First-principles data

HSE06 run on V2Ag2C (R-3m, #166) finished: calculated band gap = 0.00 eV
optB86b-vdW run on ordered Ta0.5Nb0.5W (Pm, #6) finished: energy of formation = -0.05 eV per atom
r2SCAN run on Na2SrSnBr6 (R3, #146) finished: lowest optical phonon at the zone centre (negative if imaginary) = 45.61 cm⁻¹
PBEsol run on MgCd2S3 (P-3m1), +4.5% biaxial strain in the (0001) plane finished: energy relative to the unstrained cell = 31.61 meV/atom, mean in-plane stress, positive in tension = 5.643 GPa
PBEsol+DMFT run on CaNiZnAl2 (I4mm) finished: largest lasting moment of a d shell in the paramagnet = 0.040 μB, largest instantaneous moment of a d shell = 0.910 μB, mass enhancement of the quasiparticles = 1.070
r²SCAN+rVV10 run on Au2CrO2 (P-3m1, #164) finished: spin polarisation near the Fermi level = 85.73 %, largest spin moment on one atom = 2.403 μB
HSE06 run on Ta2WO8 (Cm, #8), ε_biax = +2.25% in the (001) plane, all other strains zero (remark: doubtful: the cell isn't fully relaxed) finished: lowest optical phonon at the zone centre (negative if imaginary) = -331.2 cm⁻¹
LDA run on ScIrCu (Cmcm) finished: volume = 15.2 Å³ per atom
vdW-DF2 run on Nb2Ru2CN (Pm) finished: energy of formation = -0.18 eV per atom
AM05 run on Mg2SiTe2Se2 (Fmm2, #42) finished: mean electron mass = 0.70 electron masses
HSE06 run on BeMg2ZnS4 (P-42m) finished: calculated band gap = 4.31 eV
LDA run on AlBNP (Pmc21, #26), (100) plane strained biaxially by +1.5% finished: calculated band gap = 0.71 eV
PBEsol run on CaZnSi2N4 (I-4, #82) finished: elastic constant C33 = 151.8 GPa, elastic constant C44 = 126.0 GPa, Poisson's ratio (Hill average) = 0.300, longitudinal speed of sound in a polycrystal = 8.046 km/s, transverse speed of sound in a polycrystal = 4.303 km/s, elastic Debye temperature = 639.6 K
EAM (force field) run on TiPt4 (I4/m, #87) finished: elastic constant C44 = 65.97 GPa, highest zone-centre vibration of the computed cell = 240.2 cm⁻¹, Poisson's ratio (Hill average) = 0.401, longitudinal speed of sound in a polycrystal = 4.121 km/s, transverse speed of sound in a polycrystal = 1.674 km/s, elastic Debye temperature = 226.9 K
HSE06 run on cubic antiperovskite Ca3SnO, (110) plane strained biaxially by +1.5% (remark: without LO-TO splitting) finished: top optical phonon = 285 cm⁻¹
r²SCAN+SOC run on NaTlCaS2 (C2/m, #12) finished: energy of formation = -1.36 eV per atom